Computed values

GGA-PBEsol gives Sb incorporated on the Ge sublattice in Al3Ge2Mg3Pt in P-62m (substitution level 1/6) a ΔE_sub of 0.21 eV.
SevenNet-l3i5 (machine-learned potential) gives Co2LaRu in R3m an elastic constant C44 of 8.40 GPa, a Poisson's ratio νH in the Hill approximation of 0.399, an isotropic aggregate VP of 4.107 km s⁻¹, a vt (polycrystal) of 1.683 km s⁻¹ and a Debye temperature ΘD from the average sound velocity of 214.9 K.
PBEsol+SOC predicts that a neutral C interstitial in CuN3C3H4Cl in P-1 (24-atom cell) (remark: doubtful: differences from other cells or methods may come from unequal k-meshes, smearings or other settings) has a highest spin moment of any atom of 0.689 Bohr magnetons.
r2SCAN+SOC predicts that AuSbSn(001) in P213 (film thickness 13.3 Å) has a WF of 4.42 eV.
HSE gives Nb incorporated on the W sublattice in ordered ZrW0.5Mo1.5 in R-3m (substitution level 1/4) a ΔE_sub of 0.06 eV.
MS1 gives a neutral Hf vacancy (site 1 of 2) in Hf3TiN2 in Amm2 (24-atom cell) a density of states within about 0.4 eV of the Fermi energy of 0.521 states/eV per atom.
r²SCAN gives a neutral native O interstitial in AtCs4O5 in I4 (30-atom supercell) (remark: doubtful: the average over energy may be far from the value at the Fermi level itself, and can even change the other way) a density of states within about 0.4 eV of the Fermi energy of 0.373 states/eV per atom.
r²SCAN predicts that a 2D sheet of NbSSe3W in Pmn21 (1-layer) (remark: doubtful: it includes the strain energy of another functional's geometry) has a formation enthalpy of -0.84 eV per atom.
GGA-PBEsol gives Zr substituting for Gd in GdNiSb in F-43m (1 in 8) a length of lattice vector a of 6.277 Å, an average distance from the impurity site to the 4 nearest atoms of 2.599 Å and a ΔV/V (per-atom volumes) of -1.532 %.
r²SCAN gives N incorporated on the O sublattice (site 4 of 4) in BiCsNb2O7 in Pmc21 (substitution level 1/28) a cell spin magnetic moment of 1 Bohr magnetons and a highest spin moment of any atom of 0.652 Bohr magnetons.
GGA-PBEsol gives C3FeLa3(100) in Cmcm (film thickness 8.6 Å) a density of states within about 0.2 eV of the Fermi energy of 0.778 states/eV per atom, a near-EF spin polarization of 2.68 % and a highest spin moment of any atom of 0.907 Bohr magnetons.
r2SCAN+D3(BJ)+SOC predicts that a neutral Sc vacancy in Ir9Sc2Zr in P4/mmm (24-atom supercell, referenced to the pure elements) (remark: doubtful: it includes the strain energy of another functional's geometry) has an E_form of 5.36 eV.
HSEsol gives Ag8In(001) in I4/mmm (film thickness 4.1 Å) (remark: doubtful) a density of states within about 0.2 eV of the Fermi energy of 0.287 states/eV per atom.
r²SCAN predicts that CdHg5S2Te4 in P3m1 has a length of lattice vector a of 4.501 Å and a unit-cell edge length c of 22.05 Å.
PET-OMat-S (machine-learned potential) predicts that Ag2Pt3(10-11) in R-3m (film thickness 4.8 Å) has a surface energy per unit area of 1.43 J/m^2.
r²SCAN gives a neutral Te vacancy (site 1 of 4) in Te12Th7 in P-6 (38-atom host supercell, Te-rich regime) an E_form of 2.85 eV.
SevenNet-0+D3(BJ) (machine-learned potential) predicts that ordered YSe0.25S1.75 in P1 has a vt (polycrystal) of 2.199 km s⁻¹ and a Debye temperature ΘD from the average sound velocity of 259.5 K.
PBEsol+DMFT predicts that Ag incorporated on the Cu sublattice (4-fold site) in Cu5MgO8 in I-4m2 (substitution level 1/10) (remark: not the ground state) has a largest lasting magnetic moment of any d shell in the paramagnetic regime of 0.584 Bohr magnetons and an instantaneous d-shell moment (maximum over sites) of 1.054 Bohr magnetons.
BLYP predicts that a neutral Pt-on-Ga antisite defect (site 2 of 3) in Ca2Ga4PtZn3 in P-4m2 (30-atom supercell, referenced to the pure elements) (remark: doubtful: it includes the strain energy of another functional's geometry) has an E_form of -1.36 eV.
r²SCAN predicts that a neutral Ir vacancy (site 4 of 4) in CrIr9Nb2 in P4/mmm (48-atom supercell, referenced to the pure elements) has an E_form of 3.01 eV.
SCAN+rVV10 gives the (101) surface of Sc2HfRu3 in P4/mmm (12.1 Å film) a WF of 3.65 eV.
LDA predicts that As incorporated on the Sn sublattice in SnZr3 in Pm-3m (substitution level 1/8) (remark: doubtful: it includes the strain energy of another functional's geometry) has a ΔE_sub of -0.41 eV.
PBE0 gives As incorporated on the O sublattice (next to 1 V) in zirconium pyrovanadate in Pa-3 (substitution level 1/28) a calculated largest Eg near the Fermi energy of 2.476 eV, a calculated HOMO-LUMO gap of 2.476 eV, a cell spin magnetic moment of 1 Bohr magnetons and a highest spin moment of any atom of 0.406 Bohr magnetons. As measured, undoped ZrV2O7 (Pa-3) has an optical gap of 2.05 eV (ceramic, 298 K, UV-vis absorption).
HISS predicts that BaGeP2(110) in I-42d (film thickness 20.3 Å) (remark: doubtful: it includes the strain energy of another functional's geometry) has a surface energy per unit area of 0.50 J/m^2.